Task: estimate the r2SCAN+rVV10 result for Ba3Ge4Se (#140).
Answer: magnetization M 0.00 μB/atom

Q: What does r2SCAN+U give for ordered CsFeSn0.125Ge1.875O6 (#1) (remark: the magnetic order is undecided)?
A: The magnetization M is 0.00 μB/atom.